Calculated properties

crystal	symmetry	case	method	result
Ti₅Co₇	P3̄m1, trigonal	-	GGA-PBEsol	transverse speed of sound in a polycrystal 3.369 km/s; elastic Debye temperature 487.2 K
Ag2HgSnSSe3	Cm	Cd substituting for Hg, 1 in 4	r²SCAN	lattice constant a 8.368 Å; lattice constant b 8.482 Å; lattice constant c 7.410 Å; mean distance from the doped site to its 4 nearest neighbours 2.653 Å; change in volume per atom -0.180 %
2H-VS2	P63/mmc	-	r2SCAN+rVV10	net magnetic moment 0.3 μB per atom
Pb₃Sn₂SeTe₄	I4/mmm, tetragonal	-	PET-OMAD-S (machine-learned potential)	elastic constant C44 8.52 GPa; Poisson's ratio (Hill average) 0.286; longitudinal speed of sound in a polycrystal 3.004 km/s; transverse speed of sound in a polycrystal 1.645 km/s; elastic Debye temperature 173.0 K